Simulation summary

1. bare α-Al2O3(0001), surface Al atom (bonded to 3 O, and to N of the adsorbate; 0.4 Å above the adsorbate-free surface's top heavy atom) beside intact adsorbed trisilylamine, coverage 0.73 per nm²: PBEsol ΔSCF on r2SCAN+rVV10 geometries (remark: its lab check passed, but had no case like this; at best metastable, as a reacted form is lower) XPS chemical shift of Al 2p3/2 from the substrate component 0.07 eV